{"compound": "OH-terminated α-cristobalite SiO₂(101) with 4.9 single Si-OH groups per nm²", "system": "band of the Hf-O stretch of O bonded to Hf and Y (one mode per cell) at the reacting site after the step Y-O-H* + HfCl4 → Y-O-HfCl3* + HCl (earlier: YCp3 binds at O-H and loses Cp as CpH, then H2O replaces the grafted group's Cp with OH, releasing CpH (twice)), simulation cell of 1.6 nm²", "method": "r²SCAN+rVV10", "remark": "one OH had gained or lost an atom beforehand, which the equation doesn't show; the product may have lower forms", "⟨d⟩ of the stretching bonds [Å]": 1.837, "Cartesian force constant of the bonded pair projected onto the bond axis [eV/Å²]": 33.4}
{"compound": "β-Si₃N₄(0001) surface terminated with 6.0 NH₂ and 6.0 NH per nm²", "system": "band of the symmetric N-H stretch of weakly hydrogen-bonded NH2 bonded to Hf and Si (the higher in wavenumber of 2 such; one mode per cell) at the reacting site before the step N-HfCl(NH2)2* + NH3 → N-Hf(NH2)3* + HCl (earlier: HfCl4 binds at N-H and loses Cl as HCl, then NH3 replaces the grafted group's Cl with NH2, releasing HCl (twice)), simulation cell of 1.5 nm²", "method": "DFT (PBEsol)", "⟨d⟩ of the stretching bonds [Å]": 1.022}
{"compound": "adsorbate-free Ir(111)", "system": "band of the symmetric C-H stretch of CH3 bonded to C (the higher in wavenumber of 2 such; one mode per cell) at the reacting site after the step ZnEt2 → ZnEt* + Et*, simulation cell of 1.0 nm²", "method": "r²SCAN+rVV10", "remark": "the product may have lower forms", "⟨d⟩ of the stretching bonds [Å]": 1.096}
{"compound": "(0001)-oriented α-Al₂O₃ with a hydroxylated surface (15.3 bridging OH sites/nm²)", "system": "band of the symmetric C-H stretch of CH2 bonded to C and Zn (one mode per cell) at the reacting site after the step O-SiMe3* + ZnEt2 → O-ZnEt* + SiMe3Et (earlier: SiMe3(NMe2) binds at O-H and loses NMe2 as HNMe2), simulation cell of 1.4 nm²", "method": "r²SCAN+rVV10", "remark": "the product may have lower forms", "⟨d⟩ of the stretching bonds [Å]": 1.096, "Cartesian force constant of the bonded pair projected onto the bond axis [eV/Å²]": 29.2}
{"compound": "amorphous InGaZnO₄ with a surface OH density of 6.9 nm⁻²", "system": "band of the In-O stretch of OH bonded to Ga and In (mixed with the skeletal bend at OH bonded to Ga and In; skeletal bend at Mo bonded to Cl and four O; one mode per cell) at the reacting site before the step O-H* + O-MoO2Cl* → (O)2MoO2* + HCl (earlier: MoO2Cl2 binds at O-H and loses Cl as HCl), simulation cell of 1.2 nm²", "method": "r²SCAN+rVV10", "remark": "one small patch, and a learned potential made the glass", "⟨d⟩ of the stretching bonds [Å]": 2.171, "Cartesian force constant of the bonded pair projected onto the bond axis [eV/Å²]": 5.3}
{"compound": "(2×1) reconstruction of clean Si(001)", "system": "band of the Ge-H stretch of GeH2 bonded to C and Si (the higher in wavenumber of 2 such; one mode per cell) at the reacting site after the step GeH3CH3(g) → GeH2CH3* + H* (at the two atoms of one dimer (bare Si and bare Si)), simulation cell of 2.4 nm²", "method": "rev-vdW-DF2", "remark": "the product may have lower forms", "⟨d⟩ of the stretching bonds [Å]": 1.545}
{"compound": "Ge(100)-(2×1) with coadsorbed SH and H (one pair per dimer, all SH along one edge of the dimer row)", "system": "band of the Hf-S stretch of S bonded to Ge and Hf (mixed with the Ge-S stretch of S bonded to Ge and Hf; one mode per cell) at the reacting site after the step S-H* + HfCl4 → S-HfCl3* + HCl, simulation cell of 1.3 nm²", "method": "r²SCAN+rVV10", "remark": "the product may have lower forms", "⟨d⟩ of the stretching bonds [Å]": 2.414, "Cartesian force constant of the bonded pair projected onto the bond axis [eV/Å²]": 9.9, "contrib. of named motion to band [%]": 55}
{"compound": "hydroxylated (001) face of monoclinic-phase ZrO₂ with bridge-bonded OH at an areal density of 7.5 nm⁻²", "system": "band of the antisymmetric Zr-O stretch of OH bonded to two Zr (2 modes per cell) at the reacting site after the step O-H* + HfCl4 → O-HfCl3* + HCl, simulation cell of 1.1 nm²", "method": "DFT (PBEsol)", "remark": "the product may have lower forms", "⟨d⟩ of the stretching bonds [Å]": 2.104}
{"compound": "m-HfO₂(1̄11) surface without adsorbates", "system": "band of the antisymmetric Si-C stretch of CH3 bonded to Si (mixed with the rock of CH3 bonded to Si; skeletal bend at Si bonded to two C, N and O; one mode per cell) at the reacting site after the step SiMe2(NMe2)2 → SiMe2(NMe2)* + NMe2*, simulation cell of 1.3 nm²", "method": "DFT (PBEsol)", "remark": "the product may have lower forms", "⟨d⟩ of the stretching bonds [Å]": 1.857}
{"compound": "adsorbate-free Mo(110)", "system": "band of the symmetric C-H stretch of CH3 bonded to Al (one mode per cell) at the reacting site after the step AlHMe2 → AlMe2* + H*, simulation cell of 1.1 nm²", "method": "DFT (PBEsol)", "remark": "the product may have lower forms", "⟨d⟩ of the stretching bonds [Å]": 1.104}
{"compound": "adsorbate-free W(110)", "system": "band of the symmetric W-C stretch of C bonded to O and three W (one mode per cell) at the reacting site after the step Mo(CO)6 → Mo(CO)5* + CO*, simulation cell of 1.1 nm²", "method": "DFT (PBEsol)", "remark": "the product may have lower forms", "⟨d⟩ of the stretching bonds [Å]": 2.087}
{"compound": "hydroxyl-terminated hexagonal La₂O₃(0001) with a surface OH density of 10.0 nm⁻²", "system": "band of the O-H stretch of weakly hydrogen-bonded OH bonded to Hf and two La (one mode per cell) at the reacting site before the step O-H* + O-HfCl3* → (O)2HfCl2* + HCl (earlier: HfCl4 binds at O-H and loses Cl as HCl), simulation cell of 1.2 nm²", "method": "rev-vdW-DF2", "remark": "one of several forms of this termination", "⟨d⟩ of the stretching bonds [Å]": 0.980}
{"compound": "clean Si0.5Ge0.5(001)-2×1", "system": "band of the Si-Si stretch of SiH2 bonded to two Si (mixed with the Si-Si stretch of SiH3 bonded to Si; one mode per cell) at the reacting site after the step Si2H6(g) → Si2H5* + H* (at the two atoms of one dimer (bare Si and bare Si)), 2.5 nm² cell", "method": "rev-vdW-DF2", "remark": "the product may have lower forms", "⟨d⟩ of the stretching bonds [Å]": 2.347}
{"compound": "bare MgO(100) surface", "system": "band of the C-H stretch of CH3 bonded to N (the 3rd highest in wavenumber of 3 such; 2 modes per cell) at the reacting site after the step SiMe3(NMe2) → SiMe3* + NMe2*, simulation cell of 1.4 nm²", "method": "HSE06-D3(BJ)", "remark": "the product may have lower forms", "⟨d⟩ of the stretching bonds [Å]": 1.121}
{"compound": "bare Ag(111)", "system": "band of the symmetric Si-C stretch of CH3 bonded to Si (one mode per cell) at the reacting site after the step SiMe3(NMe2) → SiMe3* + NMe2*, 1.2 nm² cell", "method": "rev-vdW-DF2", "remark": "the product may have lower forms", "⟨d⟩ of the stretching bonds [Å]": 1.901}
{"compound": "(2×2)-O/Ru(0001), 0.25 ML in hcp hollow sites", "system": "band of the antisymmetric C-H stretch of CH3 bonded to C (2 modes per cell) at the reacting site after the step Pt(MeCp)Me3 → Pt(MeCp)Me2* + Me*, simulation cell of 1.0 nm²", "method": "rev-vdW-DF2", "remark": "the product may have lower forms", "⟨d⟩ of the stretching bonds [Å]": 1.102}
{"compound": "bare GaN(10-10)", "system": "band of the antisymmetric C-H stretch of CH3 bonded to N (4 modes per cell) at the reacting site after the step SiMe3(NMe2) → SiMe3* + NMe2*, 1.0 nm² cell", "method": "DFT (PBEsol)", "remark": "the product may have lower forms", "⟨d⟩ of the stretching bonds [Å]": 1.112}
{"compound": "zinc-blende ZnS(110), with one H2S for each top Zn, a third of them split into SH and H", "system": "band of the S-H stretch of weakly hydrogen-bonded SH2 bonded to Zn (the lower in wavenumber of 2 such; one mode per cell) at the reacting site before the step S-H* + MoO2Cl2 → S-MoO2Cl* + HCl, 1.2 nm² cell", "method": "DFT (PBEsol)", "⟨d⟩ of the stretching bonds [Å]": 1.393}
{"compound": "TiN(111) capped by a complete NH layer at the positions of the next N layer", "system": "band of the antisymmetric Ti-N stretch of NH bonded to three Ti (mixed with the Ti-N stretch of NH bonded to three Ti; 19 modes per cell), simulation cell of 0.9 nm²", "method": "r²SCAN+rVV10", "remark": "an idealized termination", "⟨d⟩ of the stretching bonds [Å]": 2.030, "Cartesian force constant of the bonded pair projected onto the bond axis [eV/Å²]": 4.2}
{"compound": "(OH + H)/AlN(101̄0) at full coverage (one OH atop each surface Al, one H atop each surface N)", "system": "band of the antisymmetric N-C stretch of CH3 bonded to N (3 modes per cell) at the reacting site after the step O-H* + Hf(NMe2)4 → O-Hf(NMe2)3* + HNMe2, simulation cell of 0.9 nm²", "method": "r²SCAN+rVV10", "remark": "the product may have lower forms", "⟨d⟩ of the stretching bonds [Å]": 1.447}
{"compound": "bare Ta(110)", "system": "band of the symmetric Ta-C stretch of CH bonded to two C and two Ta (mixed with the skeletal bend at CH bonded to two C and two Ta; the higher in wavenumber of 2 such; one mode per cell) at the reacting site after the step RuCp2 → Ru(C5H5)* + C5H5*, 1.2 nm² cell", "method": "r²SCAN+rVV10", "remark": "the product may have lower forms", "⟨d⟩ of the stretching bonds [Å]": 2.366, "Cartesian force constant of the bonded pair projected onto the bond axis [eV/Å²]": 4.0, "contrib. of named motion to band [%]": 52}